- Al2NP [Pmc21], (110) surface, 6.0 Å film: HISS electron affinity 2.95 eV
- monoclinic Ca<sub>2</sub>Nb<sub>3</sub>O<sub>8</sub> [C2/m, monoclinic], neutral Ca vacancy, 26-atom supercell, referenced to the pure elements: HSE (remark: doubtful: it includes the strain energy of another functional's geometry) formation energy 2.81 eV